Compound & Case & Theory & Remark & ⁶⁷Zn NQCC (C_Q) [MHz] \\
\hline
low-density a-InGaZnO4 model with ρ = 5.53 g·cm⁻³ & Zn atom (bonded to 4 O at 1.92 to 2.03 Å), defect-free, melt-quenched sample 3 & HSE06 on r2SCAN geometries & such values missed their lab check; a learned potential made the glass; the sign means little, as η is near 1 & -15.3 \\